TlCuGaO4 in P21/m by DFT-r2SCAN (remark: the magnetic order is undecided) => maximum magnetic moment on an individual atom 0.65 μB, saturation magnetisation μ_0M_s 0.00 T, energy gain of the FM state over the most stable alternative spin configuration -3 meV per magnetic atom
TcPt4 in R-3m by DFT-r2SCAN => average volume per atom 15.1 Å³/atom
BaTi5O11 in P21/c by DFT-HSE06 => E<sub>form</sub> -3.23 eV atom⁻¹
Ca<sub>3</sub>SrO<sub>4</sub> in No. 221 by DFT-r2SCAN => elastic shear modulus 74 GPa, elastic modulus 182 GPa
Li2MgC3 in P-4n2 by a fit to the RPA's screening (on r²SCAN's bands) => inverse screening length μ 1.25 Å⁻¹
CdCa<sub>3</sub>Te<sub>4</sub>O<sub>16</sub> in No. 3 by DFT-r2SCAN => elastic shear modulus 44 GPa, elastic modulus 116 GPa
Ta3Ru8Sn5 in P4/mmm, compare: mixture by RPBE => RPBE equilibrium volume 16.83 Å³/atom, formation energy computed using the RPBE functional -0.193 eV atom⁻¹
SnAgLa<sub>3</sub>S<sub>7</sub> in No. 173, (10-10) slab, same orientation, cut at a different position by DFT-r2SCAN => E<sub>surf</sub> 0.67 J m-2
Li3Ti3V5Co8Si8 in R3m by DFT-r2SCAN => theoretical E<sub>g</sub> 0.88 eV
MgAs2O6 in P-31m by DFT-PBEsol => elastic shear modulus 82 GPa, elastic modulus 207 GPa
Ir<sub>5</sub>FeTh<sub>2</sub>Sr<sub>2</sub> in No. 12 by DFT-r2SCAN => incompressibility 105 GPa
LuNb4Se8 in P63/mmc by r²SCAN+rVV10 => E<sub>form</sub> -1.26 eV atom⁻¹
GaLaTe<sub>2</sub> in No. 11 by DFT-HSE06 => theoretical lowest direct bandgap 1.57 eV
CsTaO3 in Pbcm by DFT-r2SCAN => D<sub>calc</sub> 5.75 g/cm3, E<sub>compound</sub> − E<sub>competing</sub> phases 165 meV atom⁻¹, cohesion energy 6.12 eV atom⁻¹
Al<sub>6</sub>Mg<sub>9</sub>Na<sub>8</sub>SiP<sub>16</sub> in No. 1 by the study of doping limits (r²SCAN, against HSE06's band edges) => n-type doping limit below the conduction band minimum 0.89 eV, p-type doping limit relative to the valence band maximum 0.86 eV, min(n-type doping limit below CBM, p-type doping limit above VBM) 0.86 eV
Ag6Al5Si6BO24 in P1 by DFT-r2SCAN => electron self-trapping energy 1.29 eV, electron polaron level below the CBM 2.86 eV, Ag-site electron polaron level below the conduction band edge 2.86 eV